wurtzite zinc oxide (P6_3mc), vacancy–nitrogen defect pair (V(Zn)–N(O)), charge +1, spin 1, about C1 symmetry, nucleus: Zn with 3 O at 1.92 to 1.95 Å and 1 N at 2.14 Å, 2.14 Å from the atom with the most spin by DD-PBE0 on HSE06 geometries (remark: the isotropic part lacks core polarization) → isotropic hyperfine coupling constant of ⁶⁷Zn 18.0 MHz, Zn-67 anisotropic HFCC A_dip (A∥ = A_iso + 2A_dip) 3.13 MHz